DFT results

With WC+SOC, we obtain for delta-WN in No. 187 an electronic density of states near the Fermi level (within about 0.2 eV) of 0.522 states/eV per atom and a mean Fermi velocity ⟨v_F⟩ of 6.697 10⁵ m/s.
With GFN1-xTB (tight binding), we obtain for cubic Ge7C in No. 215 a ν (Hill average) of 0.310, an estimated Vickers hardness (empirical correlation) of 5.501 GPa, a polycrystalline longitudinal sound velocity of 5.106 km s⁻¹, a shear sound speed (polycrystalline) of 2.678 km s⁻¹ and a Debye temperature (elastic) of 321.9 K.